DFT results

When Tl₂HgSnTe₄ (#121) is calculated with PBEsol, the density ρ is 8.26 g/cm^3 and the density of states at the Fermi level is 0.04 per eV per atom. When Ruddlesden–Popper Ti<sub>2</sub>Sr<sub>3</sub>O<sub>7</sub> (No. 139) is calculated with HSE06, the theoretical electronic band gap is 3.4 eV. Experiment gives it a band gap of 3.2 eV (layered perovskite). We ran PBEsol on BN: monolayer hexagonal BN with 1 O added, and 2 B and 1 N removed, structure 28e399 and found that its energy relative to the initial configuration is -0.80 eV. When orthorhombic SiS<sub>2</sub> (No. 72) is calculated with DD-r2SCANH, the DD-r²SCANH E<sub>g</sub>(min. direct) − E<sub>g</sub>(fundamental) is 0.37 eV. We ran r2SCAN+rVV10 on RbBiF<sub>6</sub> (rubidium bismuth fluoride) (No. 148) and found that its formation energy from the elements is -2.4 eV per atom. When Dy5Pd2Sb (I4/mcm) is calculated with r2SCAN, the formation energy from the elements is -0.9 eV per atom. When Ca<sub>4</sub>Rh<sub>3</sub>H<sub>12</sub> (calcium rhodium hydride) (No. 229) is calculated with r2SCAN+rVV10, the magnetic moment is 0.0 Bohr magnetons per atom. We ran PBE on the (101) surface of Zr2Rh (I4/mcm) and found that its γ<sub>surf</sub> is 1.7 J m⁻².